Simulation summary

ordered Mg0.5Zn0.5O(100) slab [Pmmn, No. 59], thickness t = 9.0 Å by PBEsol → surface energy 1.9 J/m2
Ge3Si3C8 [R3m], As substituting for Ge (site 2 of 3), 8.33% As by r²SCAN → lattice constant a 3.094 Å, lattice constant c 52.92 Å, mean distance from the doped site to its 4 nearest neighbours 1.915 Å, change in volume per atom -0.008 %
Ga3Al3PAs5 [P1], neutral Ga-on-Al antisite (site 2 of 3), 24-atom cell by r²SCAN → mean outward shift of the defect site's first shell of neighbours 0.003 Å, largest shift of a host atom 0.005 Å
Ag6Al(001) slab [I4/mmm, No. 139], thickness t = 13.5 Å by HSE06 → calculated band gap 0.0 eV